{"formula": "β-Si3N4(0001) with 6.0 NH2 and 6.0 NH per nm²", "case": "etch step (*N)SiF3 + H2O(g) + H2O(g) → *NH + H2O(g) + SiF3(OH)(g) (H2O breaking the last Si-N back bond, with a second H2O as the proton's relay; once the site has reacted with 2 HF; the site also has a dative bond), 1.50 nm² cell", "xc": "HSE06-D3(BJ)//r2SCAN+rVV10", "remark": "r2SCAN+rVV10 missed its lab check on barriers; a higher saddle may lie on the way; other bonds change too; the reference surface relaxed to a lower form", "activation barrier (from the adsorbed state) [eV]": 1.15, "transition-state energy (relative to the separated reactants) [eV]": 0.05}
{"formula": "Mo (110), bare", "case": "reaction BuSH → C4H9S* + H* (by C-H scission; BuSH = butanethiol), 1.12 nm² supercell", "xc": "r2SCAN+rVV10", "remark": "this method missed its lab check on barriers", "activation barrier (from the adsorbed state) [eV]": 0.66, "transition-state energy (relative to the separated reactants) [eV]": -1.40}
{"formula": "Si(100)-(2×1), with one H on each dimer atom", "case": "etch step (*Ge)(*Si)(*SiH)SiF + HF(g) → (*Si)(*SiH)SiF2 + *GeH (HF breaking the Si-Ge back bond; Ge in place of one of the site's Si neighbours), 1.18 nm² cell", "xc": "rev-vdW-DF2//r2SCAN+rVV10", "remark": "r2SCAN+rVV10 missed its lab check on barriers", "activation barrier (from the adsorbed state) [eV]": 1.42, "transition-state energy (relative to the separated reactants) [eV]": 1.10, "reverse barrier [eV]": 1.68}
{"formula": "H-precovered 4H-SiC(000-1) surface with bilayer steps, bare only where the reaction needs open sites", "case": "reaction NH2* → NH* + H* (decomposition of an adsorbed fragment; the group's H moves to a surface Si atom that is two bonds from its site) at two neighbouring atoms of a step's edge (Si-NH2 and bare Si), 2.62 nm² surface cell", "xc": "HSE06-D3(BJ)//r2SCAN+rVV10 with a ωB97M-V cluster correction", "remark": "r2SCAN+rVV10 missed its lab check on barriers", "activation barrier [eV]": 1.84, "reverse barrier [eV]": 0.98}
{"formula": "clean TiN (100) facet", "case": "reaction Mo(MeCp)(CO)2(NO) → Mo(MeCp)(CO)(NO)* + CO* (Mo(MeCp)(CO)2(NO) = dicarbonyl(methylcyclopentadienyl)(nitrosyl)molybdenum), 1.16 nm² supercell", "xc": "rev-vdW-DF2//r2SCAN+rVV10", "remark": "r2SCAN+rVV10 missed its lab check on barriers", "activation barrier (from the adsorbed state) [eV]": 1.01, "transition-state energy (relative to the separated reactants) [eV]": -1.27}
{"formula": "H-covered Si(110) surface, apart from the reacting sites", "case": "reaction GeCl2(g) → GeCl2* (addition to dangling bonds; the Ge atom bridges the two sites) at two bonded surface atoms (bare Ge and bare Ge), 1.25 nm² surface cell", "xc": "rev-vdW-DF2//r2SCAN+rVV10", "remark": "r2SCAN+rVV10 missed its lab check on barriers; a barrierless path may exist", "activation barrier (from the adsorbed state) [eV]": 0.23, "transition-state energy (relative to the separated reactants) [eV]": -0.55, "reverse barrier [eV]": 0.10}
{"formula": "clean (110) surface of InP", "case": "reaction Bi (adatom) + P (top layer) → Bi (top layer) + P (adatom) (an adatom's exchange into the top layer), 1.47 nm² surface cell", "xc": "RPBE//r2SCAN+rVV10", "remark": "not checked against measurements; a lower path may exist", "activation barrier [eV]": 1.28, "reverse barrier [eV]": 0.70}
{"formula": "amorphous SiO2 with 4.1 F per nm²", "case": "etch step (*O)2SiF2 + HCl(g) → (*O)SiClF2 + *OH (HCl breaking the Si-O back bond), at the Si that starts bonded to F at 1.56, F at 1.58, O at 1.60 and O at 1.61 Å, whose 1.61 Å bond breaks, 1.45 nm² cell", "xc": "HSE06-D3(BJ)//r2SCAN+rVV10 with a CCSD(T) cluster correction", "remark": "r2SCAN+rVV10 missed its lab check on barriers; one patch of a glass that a learned potential made; one site of one small amorphous model; the surface is metastable, as it has a lower form", "activation barrier (from the adsorbed state) [eV]": 1.75, "transition-state energy (relative to the separated reactants) [eV]": 1.45, "reverse barrier [eV]": 1.15, "overall barrier (largest rise from any state to a later one) [eV]": 1.75}
{"formula": "slab of Ge(110) whose top-layer atoms are each capped with one H", "case": "etch step (*Ge)(*GeH)2GeF + HF(g) → (*Ge)(*GeH)GeF2 + *GeH2 (HF breaking the Ge-Ge chain bond), 1.36 nm² surface cell", "xc": "rev-vdW-DF2//r2SCAN+rVV10", "remark": "r2SCAN+rVV10 missed its lab check on barriers", "activation barrier (from the adsorbed state) [eV]": 1.93, "transition-state energy (relative to the separated reactants) [eV]": 1.51, "reverse barrier [eV]": 1.03}
{"formula": "W (110), bare", "case": "reaction 2 SiC4H11O3* → SiC4H10O3* + C4H10 + SiH2O3* at a full inhibitor layer of butyltrihydroxysilane (bound by Si(nBu)(OH)3 → SiC4H11O3* + ½ H2; 5.4 per nm²), 1.48 nm² supercell", "xc": "optB88-vdW//r2SCAN+rVV10", "remark": "r2SCAN+rVV10 missed its lab check on layers' densities and losses; other bonds change too", "activation barrier [eV]": 2.38}
{"formula": "amorphous Al2O3 with 7.2 OH per 100 Å² of surface", "case": "reaction C6H5O* + H* → phenol at a full inhibitor layer of phenol (bound by phenol + OH* → C6H5O* + H2O; 3.6 per nm²), 1.11 nm² supercell", "xc": "ωB97M-V//r2SCAN+rVV10", "remark": "r2SCAN+rVV10 missed its lab check on layers' densities and losses; one patch of a glass that a learned potential made; the slab has a lower form", "activation barrier [eV]": 0.58, "reaction energy (to the adsorbed products) [eV]": 0.31, "reaction energy (to the separated products) [eV]": 1.29, "desorption energy of the gaseous product [eV]": 0.98}
{"formula": "bare Pt(111)", "case": "reaction RuCpEt(CO)2 → C9H9O2Ru* + H* (by C-H scission; RuCpEt(CO)2 = dicarbonyl(cyclopentadienyl)(ethyl)ruthenium), 1.07 nm² cell", "xc": "rev-vdW-DF2//r2SCAN+rVV10", "remark": "r2SCAN+rVV10 missed its lab check on barriers; its electronic state is in doubt", "activation barrier (from the adsorbed state) [eV]": 0.66, "transition-state energy (relative to the separated reactants) [eV]": -1.48}